We ran DFT-r2SCAN on a N_O center in Ba3BiNaO6 [R-3c] (sublattice concentration 1/24) and found that its net magnetic moment of the simulation cell (spin only) is 1 Bohr magnetons and its largest local magnetic moment (spin contribution) is 0.780 Bohr magnetons.
When a Co_Nb center in AlNbO6Sr2 [Fm-3m] (sublattice concentration 1/4) is calculated with DFT-r2SCAN, the net magnetic moment of the simulation cell (spin only) is 2 Bohr magnetons and the largest local magnetic moment (spin contribution) is 1.342 Bohr magnetons.
When an As_Se center (site 2 of 2) in ordered ZnS0.25Se0.75 [P-4m2] (sublattice concentration 1/12) is calculated with DFT-PBEsol (remark: doubtful), the net magnetic moment of the simulation cell (spin only) is 0.325 Bohr magnetons and the largest local magnetic moment (spin contribution) is 0.077 Bohr magnetons.
When a Mn_Cu center in stannite Cu2S4SnZn (25% Mn doping) is calculated with LDA+U (remark: doubtful: the moment doesn't fit the electron count, so bands are partly filled on this k-mesh), the net magnetic moment of the simulation cell (spin only) is 4.658 Bohr magnetons and the largest local magnetic moment (spin contribution) is 4.418 Bohr magnetons.
We ran BLYP on a Se_V center in wakefieldite (O4VY) (sublattice concentration 1/6) and found that its net magnetic moment of the simulation cell (spin only) is 1 Bohr magnetons and its largest local magnetic moment (spin contribution) is 0.193 Bohr magnetons.
We ran DFT-r2SCAN on a Mn_Ag center (3-fold site) in Ag2S3Si [P2_1/c] (sublattice concentration 1/8) and found that its net magnetic moment of the simulation cell (spin only) is 4.083 Bohr magnetons and its largest local magnetic moment (spin contribution) is 3.913 Bohr magnetons.
We ran r2SCAN+D3(BJ)-ATM on a neutral Vac_La center in a sheet of HI2La (64 atoms per supercell) and found that its net magnetic moment of the simulation cell (spin only) is 3 Bohr magnetons and its largest local magnetic moment (spin contribution) is 0.623 Bohr magnetons.
When a neutral Vac_S center (site 6 of 8) in MoNb2S8Zr [P3m1] (36 atoms per supercell) is calculated with HISS, the net magnetic moment of the simulation cell (spin only) is 7.876 Bohr magnetons and the largest local magnetic moment (spin contribution) is 0.655 Bohr magnetons.
We ran rev-vdW-DF2+U on a neutral Vac_Sc center in AlCr2O6Sc [R3] (40 atoms per supercell) and found that its net magnetic moment of the simulation cell (spin only) is 21 Bohr magnetons and its largest local magnetic moment (spin contribution) is 2.979 Bohr magnetons.
When a Mo_Zn center in monoclinic O4WZn (sublattice concentration 1/4) is calculated with WC (remark: doubtful: the moment doesn't fit the electron count, so bands are partly filled on this k-mesh), the net magnetic moment of the simulation cell (spin only) is 3.357 Bohr magnetons and the largest local magnetic moment (spin contribution) is 2.055 Bohr magnetons.
When a neutral Vac_Na center (4-fold site) in AlF7MgNa2 [Imma] (44 atoms per supercell) is calculated with PBE0, the net magnetic moment of the simulation cell (spin only) is 1 Bohr magnetons.
When a neutral Vac_Lu center in H6LuNaRu [F-43m] (36 atoms per supercell) is calculated with DFT-r2SCAN, the net magnetic moment of the simulation cell (spin only) is 2.999 Bohr magnetons and the largest local magnetic moment (spin contribution) is 0.616 Bohr magnetons.
When a neutral H interstitial in BrCl [Cmcm] (32-atom cell) is calculated with rev-vdW-DF2, the net magnetic moment of the simulation cell (spin only) is 1 Bohr magnetons and the largest local magnetic moment (spin contribution) is 0.216 Bohr magnetons.
When a neutral Vac_Cl center (site 1 of 2) in Cl3IPdRb2 [Amm2] (28 atoms per supercell) is calculated with DFT-r2SCAN, the net magnetic moment of the simulation cell (spin only) is 1 Bohr magnetons and the largest local magnetic moment (spin contribution) is 0.581 Bohr magnetons.
We ran PBEsol+SOC on a Hf_Y center in beta-O7Si2Y2 (sublattice concentration 1/6) and found that its net magnetic moment of the simulation cell (spin only) is 0.928 Bohr magnetons, its largest local magnetic moment (spin contribution) is 0.465 Bohr magnetons and its largest magnitude of the atomic orbital moment μL is 0.139 Bohr magnetons.
When Bi substituting for Ti in Mg2TiO4 [P4122] (1 in 4) is calculated with DFT (LDA) (remark: doubtful), the net magnetic moment of the simulation cell (spin only) is 0.044 Bohr magnetons and the largest local magnetic moment (spin contribution) is 0.007 Bohr magnetons.
When an Ag_Ca center (site 2 of 2) in two-layer pseudowollastonite (CaO3Si) (sublattice concentration 1/6) is calculated with TM, the net magnetic moment of the simulation cell (spin only) is 0.999 Bohr magnetons and the largest local magnetic moment (spin contribution) is 0.488 Bohr magnetons.
We ran DFT-PBEsol on a neutral Ga vacancy in In3Ga2N5 [Imm2] (30-atom cell) and found that its net magnetic moment of the simulation cell (spin only) is 2.984 Bohr magnetons and its largest local magnetic moment (spin contribution) is 0.545 Bohr magnetons.
When a neutral La_Tl center (site 1 of 2) in LaS4Tl2Y [P2/m] (32 atoms per supercell) is calculated with DFT-PBEsol (remark: doubtful), the net magnetic moment of the simulation cell (spin only) is 0.315 Bohr magnetons and the largest local magnetic moment (spin contribution) is 0.043 Bohr magnetons.
When a Cd_Tl center (site 1 of 4) in S4SiTl4 [Cc] (sublattice concentration 1/16) is calculated with DFT-r2SCAN, the net magnetic moment of the simulation cell (spin only) is 1 Bohr magnetons and the largest local magnetic moment (spin contribution) is 0.184 Bohr magnetons.
We ran vdW-DF-cx on As substituting for Se (site 2 of 3) in Cd5ZnSe5Te [P3] (1 in 15) (remark: doubtful: the moment doesn't fit the electron count, so bands are partly filled on this k-mesh) and found that its net magnetic moment of the simulation cell (spin only) is 0.500 Bohr magnetons and its largest local magnetic moment (spin contribution) is 0.175 Bohr magnetons.
We ran DFT-PBEsol on an In_Zr center (6-fold site) in Ge2N8SiZr3 [Imm2] (sublattice concentration 1/6) (remark: doubtful) and found that its net magnetic moment of the simulation cell (spin only) is 0.473 Bohr magnetons and its largest local magnetic moment (spin contribution) is 0.080 Bohr magnetons.
We ran DFT-PBEsol on a Sb_Bi center in BiInMn2O6 [R3] (sublattice concentration 1/4) (remark: doubtful: the moment doesn't fit the electron count, so bands are partly filled on this k-mesh) and found that its net magnetic moment of the simulation cell (spin only) is 33.87 Bohr magnetons and its largest local magnetic moment (spin contribution) is 3.924 Bohr magnetons.
When a Ta_In center (site 2 of 2) in 3R-InSe (sublattice concentration 1/14) is calculated with HSE06+D3(BJ), the net magnetic moment of the simulation cell (spin only) is 2 Bohr magnetons and the largest local magnetic moment (spin contribution) is 1.119 Bohr magnetons.
When a Mn_V center in FeV2W [Fm-3m] (sublattice concentration 1/16) is calculated with rev-vdW-DF2 (remark: doubtful: the result may owe much to the strain of another method's geometry), the net magnetic moment of the simulation cell (spin only) is 4.874 Bohr magnetons and the largest local magnetic moment (spin contribution) is 1.679 Bohr magnetons.
We ran DFT-r2SCAN on a Mo_Fe center (site 1 of 2) in Fe3O4 [Cmcm] (sublattice concentration 1/18) (remark: not the ground state) and found that its net magnetic moment of the simulation cell (spin only) is 78 Bohr magnetons and its largest local magnetic moment (spin contribution) is 3.925 Bohr magnetons.
We ran DFT (LDA) on a Hf_In center in chalcopyrite AgInTe2 (sublattice concentration 1/8) (remark: doubtful: the moment doesn't fit the electron count, so bands are partly filled on this k-mesh) and found that its net magnetic moment of the simulation cell (spin only) is 0.739 Bohr magnetons and its largest local magnetic moment (spin contribution) is 0.241 Bohr magnetons.
We ran DFT-HSE06 on a Br_S center in zinc-blende BeS (6.25% Br doping) (remark: doubtful) and found that its net magnetic moment of the simulation cell (spin only) is 0.250 Bohr magnetons and its largest local magnetic moment (spin contribution) is 0.012 Bohr magnetons.
When a neutral Vac_F center (next to 1 Mn and 2 Zn) in F4MnZn [Pnc2] (24 atoms per supercell) is calculated with DFT-r2SCAN (remark: not the ground state), the net magnetic moment of the simulation cell (spin only) is 19 Bohr magnetons and the largest local magnetic moment (spin contribution) is 4.404 Bohr magnetons.
We ran B3LYP on a Mo_As center in As2Cu3O8 [P-1] (sublattice concentration 1/4) (remark: not the ground state) and found that its net magnetic moment of the simulation cell (spin only) is 5 Bohr magnetons and its largest local magnetic moment (spin contribution) is 0.751 Bohr magnetons.
We ran DFT-r2SCAN on a Pb_Na center in Na2O4Rb2Th [C2/m] (sublattice concentration 1/6) (remark: doubtful) and found that its net magnetic moment of the simulation cell (spin only) is 1 Bohr magnetons.
We ran DFT-PBEsol on a Zn_Ga center (next to 1 N) in AlGa3NP3 [P3m1] (sublattice concentration 1/12) (remark: doubtful) and found that its net magnetic moment of the simulation cell (spin only) is 0.086 Bohr magnetons and its largest local magnetic moment (spin contribution) is 0.008 Bohr magnetons.